Simulation summary

Compound	Space group	Method	Electron effective mass [m_e]
Cs2S3	Cmc21	PBE+D3(BJ)	0.66